tungsten disilicide (WSi2) in #139, glide on (110) with slip vector 1/2[1-11], between atomic planes 2.26 Å apart, under 2% tensile biaxial strain in the plane
functional: PBEsol on r2SCAN geometries
remark: not checked against measurements
unstable SFE with out-of-plane relaxation only: 2242 mJ/m²

gas-phase reaction RuCl4 → RuCl3 + Cl
functional: r2SCAN-D4//PBE0-D3(BJ)
remark: not checked against measurements; a ground state's spin is unsure
BDE at 298 K: 254.3 kJ/mol

gas-phase dissociation MnO3Cl⁺ (rearranged) → MnO3⁺ (rearranged) + Cl
functional: ωB97M-V//ωB97X-D3(BJ)
remark: not checked against measurements; unsure, as CCSD(T) disagrees; the double hybrid and the other functionals disagree; spin-contaminated
E_diss at 0 K: 1.82 eV

gaseous Ir(C2H4)2, name: bis(ethylene)iridium
functional: B2GP-PLYP-D3(BJ)//ωB97X-D3(BJ)
remark: not checked against measurements; a ground state's spin is unsure; the ion may have a lower form
AIE: 7.42 eV

ferroelectric orthorhombic hafnium oxide, silver-for-hafnium substitution
functional: HSE06
shortest Ag–O bond length, q = +1: 1.98 Å
displacement of Ag from the lattice site in charge state +1: 0.24 Å
shortest Ag–O bond length, q = 0: 1.99 Å
displacement of Ag from the lattice site in charge state 0: 0.26 Å
shortest Ag–O bond length, q = -1: 1.99 Å
displacement of Ag from the lattice site in charge state -1: 0.22 Å

Pca2₁ ZrO2 with 6.25% La on cation sites, compensated by vacancies on 1.56% of O sites, (001) film at -2% biaxial strain, one quasi-random Zr30La2O63 cell, single domain, axis 1 the long one and 3 along the polarization as counted from fluorite
functional: LDA
remark: not checked against measurements
piezoelectric modulus e31: -0.43 C/m2
piezoelectric modulus e32: -1.97 C/m2
piezoelectric modulus e15: 0.02 C/m2
piezoelectric modulus e24: 0.92 C/m2

otherwise H-covered Si(001)-2×1, reaction AsH2C(CH3)3(g) → AsHC(CH3)3* + H* (dissociative adsorption) at the two atoms of one dimer (bare Si and bare Si), 2.36 nm² cell
functional: r2SCAN+rVV10
R(As-Si) in the transition-state geometry, new bond: 2.39 Å
R(H-Si) in the transition-state geometry, new bond: 2.26 Å
TS bond length of the As–H bond that is cleaved: 1.62 Å
lower-bound estimate of the transition structure's imaginary frequency: 716 cm-1

bare Mo(110), surface Mo atom (bonded to H and 10 Mo; level with the adsorbate-free surface's top heavy atom; one of 4 alike) beside reacted H2S (split into S (on Mo) and 2 × H (on Mo)), coverage 0.89 per nm²
functional: PBEsol ΔSCF on r2SCAN+rVV10 geometries
remark: other products may be lower
Mo 3d5/2 core-electron binding energy (CEBE) from E_F on a scale anchored to one measured line: 227.72 eV
ΔBE(Mo 3d5/2) vs. the substrate peak: -0.17 eV

polar orthorhombic ZrO2 (No. 29) with 3.12% of the anions replaced by N and 1.56% of the O sites vacant to balance charge, stress-free, Zr32O61N2 cell
functional: LDA
remark: not checked against measurements
B_VRH: 228 GPa
isotropic aggregate shear modulus, (G_V + G_R)/2: 105 GPa

InGaZnO4 in the amorphous phase, In atom (with a share of the trapped electrons; neighbours O at 2.08, 2.18, 2.21 and 2.27 Å; nearest metal Zn at 3.02 Å; 1.75 Å from the defect) at an O vacancy (charge 0; the missing O was bonded to 3 In; nearest metals In at 1.7 Å, In at 1.8 Å, In at 2.1 Å, Zn at 3.1 Å and In at 3.2 Å)
functional: r2SCAN
remark: such values missed their lab check, which had only other elements; a learned potential made the glass
C_Q(¹¹⁵In): 348 MHz
η (EFG): 0.69

cleavage of chlorine from surface-bound SiHCl3, with SiHCl2 and Cl both staying adsorbed, on NiSi2(111) terminated by silicon
functional: harmonic transition-state theory on RPBE//rev-vdW-DF2
log10 of the reverse rate coefficient in s⁻¹ per surface site at 300 °C, for unit coverages of the reacting species: -1.7
log10 of the reaction probability per incident gas molecule at 300 °C: -13.6

Gd on the Hf sublattice paired with a missing O atom at the 180° ferroelectric domain wall on (010) in polar orthorhombic (Pca2₁) Hf0.5Zr0.5O2, with the tetragonal pattern reversed and the polar layers in register, which is locally Pbca, cations ordered in planes that alternate along c, charge +1, defect at (0, 0, 0) and (0.25, -0.25, -0.25) of the non-polar parent's cell, 3-fold O site, one defect per 53 Å² of wall
functional: PBEsol on r2SCAN+rVV10 geometries
remark: not checked against measurements; the defect partly reverses its neighbours; the defect changes its form as the wall passes; a layer can be half reversed, so the wall's places are only nominal; the defect's form is only metastable; uncorrected for its images' field, which can attract the wall
domain-wall binding energy of the defect (positive = bound): -0.054 eV

a-Si3N4 with 4.3 NH2/nm² and 4.3 NH/nm², reaction C4H11O3Si* + H* → C4H10 + H2O3Si* at a full inhibitor layer of butyltrihydroxysilane (bound by Si(nBu)(OH)3 + NH2* → SiC4H11O3* + NH3; 3.4 per nm²), 1.16 nm² cell
functional: transition-state theory on HSE06-D3(BJ)//r2SCAN+rVV10
remark: r2SCAN+rVV10 missed its lab check on layers' densities and losses; its edge-sharing tetrahedra may be unusually reactive; one patch of a glass that a learned potential made; the slab has a lower form
log10 of net reaction events per site per second at 150 °C, disregarding competing reactions: -23.9
log10 of net reaction events per site per second at 250 °C, disregarding competing reactions: -17.0
log10 of net reaction events per site per second at 350 °C, disregarding competing reactions: -12.3
log10 of net reaction events per site per second at 450 °C, disregarding competing reactions: -8.9

reactant complex of the gas-phase reaction Hf(N(CH3)2)3Cp + SiH3OH → Hf(N(CH3)2)3(OSiH3) + CpH, singlet; second reactant: a molecular model of a lone silanol, in its smallest model; surface modeled: silica
functional: PBE0-D3(BJ)//ωB97X-D3(BJ)
remark: not checked against measurements
ΔH(298 K) relative to separated reactants: -51.6 kJ/mol

gaseous InCl3(PH3), name: trichloro(phosphine)indium
functional: binary-encounter-Bethe (BEB) theory on Hartree-Fock orbitals with an ωB97M-V threshold
remark: not checked against measurements
total cross section for ionization by electron impact at 12 eV: 0.122 Å²
total cross section for ionization by electron impact at 15 eV: 2.26 Å²
total cross section for ionization by electron impact at 20 eV: 6.39 Å²
total cross section for ionization by electron impact at 30 eV: 11.8 Å²
total cross section for ionization by electron impact at 50 eV: 16.2 Å²
total cross section for ionization by electron impact at 70 eV: 17.0 Å²

gaseous In(iPr-fmd)2, name: bis(N,N'-diisopropylformamidinato)indium
functional: B2GP-PLYP-D3(BJ)//ωB97X-D3(BJ)
remark: not checked against measurements
vertical ionization energy: 6.22 eV
AIE: 4.88 eV
vertical electron affinity (VEA): 0.88 eV
adiabatic electron affinity (rearranged anion): 1.94 eV
anion vertical detachment energy (after anion rearrangement): 3.02 eV

aluminum (Al) in #225, N interstitial at the 60° 1/2⟨110⟩ dislocation, Burgers vector 1/2⟨110⟩, line along ⟨110⟩, glide plane (111), one defect per 8.5 Å of line
functional: PBEsol
d_NN(N) in the bulk: 1.86 Å
net charge on the nitrogen atom from Löwdin population analysis, in the bulk: -0.94 e

4H-silicon carbide, oxygen in an interstitial position neighboring an arsenic-for-silicon substitution, in its lowest form at each charge
functional: HSE06
remark: not checked against measurements
shift of the defect formation energy on -1.5% hydrostatic volume change, q = -1, Fermi level pinned at the valence band maximum: 253 meV
shift of the defect formation energy on +1.5% hydrostatic volume change, q = -1, Fermi level pinned at the valence band maximum: -246 meV
formation energy at -2% (001) biaxial strain relative to the unstrained crystal, charge state -1, Fermi level at the valence band maximum: 462 meV
formation energy at +2% (001) biaxial strain relative to the unstrained crystal, charge state -1, Fermi level at the valence band maximum: -657 meV
change in defect formation energy at -1% strain under uniaxial stress along [100] for charge state -1, most favorable orientation, Fermi level at the VBM: 32 meV
change in defect formation energy at +1% strain under uniaxial stress along [100] for charge state -1, most favorable orientation, Fermi level at the VBM: -150 meV

the intermediate in the aqueous cleavage of the Ge-Ge bond of GeH(SiH3)2-GeH3 (a cluster model of SiGe) by F⁻, 3 further explicit waters, etchant at 1 mol/L, direct path with no adduct; at this point: with the bond broken and a new group on the center
functional: B3LYP-D4/C-PCM
Ge–Ge_LG distance (LG: leaving group): 4.323 Å

V_O–La complex (2 La in place of 2 Hf adjacent to the vacancy) near the HfO2/InGaZnO4 interface (both amorphous), 0.0 Å into the amorphous HfO2 from interface 1
functional: HSE06
remark: one site in one model
total spin magnetic moment (q = 0): 0.00 Bohr magnetons

SiH(ads) layer on hex-MoSi2(10-11) (Si-term.), 1.07 nm² cell
functional: r2SCAN+rVV10//rev-vdW-DF2
remark: not checked against measurements
adlayer formation energy per adsorbate at 13.1/nm², with gaseous SiH4 and H2 as reference states: -0.16 eV
adlayer formation energy per adsorbate at 14.1/nm², with gaseous SiH4 and H2 as reference states: -0.06 eV

Si2ON2 in Cmc21, Pd on Si's site
functional: HSE06
0–0 transition energy for hole capture starting from charge state -2: 3.60 eV
relaxation energy E_rel (hole capture, initial charge -2): 0.80 eV
average phonon energy for hole capture in charge state -2: 87 meV
lower limit on the Huang–Rhys factor for hole capture by a center of charge -2: 9.2
classical barrier for nonradiative hole capture in charge state -2: 2.42 eV
emission peak energy for radiative hole capture in charge state -2: 2.79 eV

calcium- and hafnium-codoped wurtzite AlN, with 8.33% and 8.33% of cation sites occupied, respectively, (0001) film at -3% biaxial strain, one quasi-random Al40Ca4Hf4N48 cell
functional: r2SCAN
remark: not checked against measurements
ε_⊥^S (static, E ⊥ c): 8.44
static dielectric tensor component ε_33 at fixed strain: 10.33

fragmentation of surface-bound Ni(CO)2 into Ni(CO) and CO adsorbates on NiSi(010) (Ni and Si in the terminating layer, unit cell edges b < a < c)
functional: r2SCAN+rVV10//rev-vdW-DF2
remark: this method puts whole depositions too far uphill
ΔE_rxn (species adsorbed separately): -0.32 eV